Calculated properties

InPtMg2 (#123) / r2SCAN meta-GGA / states at Fermi level with spin-orbit coupling: 0.26 per eV per atom